Calculated properties

- hydroxylated α-Al2O3(0001), with 15.3 bridging OH per nm², C atom (in a molecule with no bond to the surface; bonded to H, 2 C and Ru; one of 5 alike) of intact adsorbed (2,4-dimethylpentadienyl)(ethylcyclopentadienyl)ruthenium, coverage 0.73 per nm²: PBEsol ΔSCF on r²SCAN+rVV10 geometries (remark: not checked against measurements) core-level C 1s binding-energy shift (relative to C bonded to H, 2 C and Ru in gaseous Ru(EtCp)(dmpd), a mean over 5 such atoms) -0.89 eV
- hydroxylated ($\bar{1}$11) surface of monoclinic HfO$_2$ with 2.3 terminal and 2.3 bridging OH groups per nm², C atom (in C3H8AlO2; bonded to 3 H and C; one of 2 alike) of the adsorbed product of the step O-AlMe(OiPr)* + H2O → O-Al(OH)(OiPr)* + CH4 (earlier: AlMe2(OiPr) monomer binds at O-H and loses Me as CH4), adsorbed at an areal density of 0.76/nm²: HSE06 ΔSCF on r²SCAN+rVV10 geometries (remark: not checked against measurements; the product may have lower forms) carbon 1s core-electron binding energy shift (ΔCEBE) relative to C bonded to 3 H and one C in gaseous (CH3)2AlOCH(CH3)2 -0.50 eV
- adsorbate-free Ru(0001), C atom (bonded to 3 H and C; one of 2 alike) of intact adsorbed iPrOH, adsorbed at an areal density of 0.99/nm²: PBEsol ΔSCF on r²SCAN+rVV10 geometries (remark: not checked against measurements) core-level C 1s binding-energy shift (relative to C bonded to 3 H and C in gaseous iPrOH, a mean over 2 such atoms, after adding the adsorbate-free surface's work function) -0.98 eV
- surface-hydroxylated m-ZrO$_2$($\bar{1}$11) (4.5 OH_br/nm²), C atom (bonded to 2 H and 2 C) of intact adsorbed (3-aminopropyl)triethoxysilane, adsorbed at an areal density of 0.75/nm²: HSE06 ΔSCF on r²SCAN+rVV10 geometries (remark: not checked against measurements; a bond of the surface opens) core-level C 1s binding-energy shift (relative to C bonded to 2 H and 2 C in gaseous APTES) -0.02 eV